## ZrNbCN in P4/nmm
r²SCAN results
net magnetization: 0.00 Bohr magnetons per atom

## Na2LiTaNb2O6 in P63/mmc
HSE results
computed electronic band gap: 2.26 eV

## KAg3Sn4Ge3Si3As12 in P1
r2SCAN+rVV10 results
bulk elastic modulus: 44 GPa

## Sn2OIF in Ama2
r2SCAN with the gap of HSE06, with independent particles results
k_film(248 nm): 1.68
optical constant n of the film at a wavelength of 248 nm: 2.61

## Na3(CN2)(N3) in Pm-3m
r²SCAN results
volume: 13.6 A^3/atom

## Ca3Cu2Zn2P4 (calcium copper zinc phosphide) in P-3m1
r²SCAN results
G: 54 GPa
Young's modulus (Y): 132 GPa

## MnRuSn intermetallic in P21/m
r²SCAN results
site magnetic moment (max.): 3.90 Bohr magnetons
magnetisation μ0M: 0.00 T
abs((N_↑ − N_↓)/(N_↑ + N_↓)) at EF: 0.00 %
E(lowest non-FM order) − E(FM): -81 meV per magnetic atom

## cubic Ag2O
r2SCAN+U results
net magnetization: 0.00 Bohr magnetons per atom